amorphous InGaZnO4 (cooled at 270 K/ps), O atom (bonded to 1 In, 1 Ga and 1 Zn at 1.83 to 2.11 Å), defect-free, quenched sample 1
functional: r2SCAN with semicore states
remark: such values missed their lab check; a learned potential made the glass
¹⁷O quadrupolar coupling constant C_Q: 5.12 MHz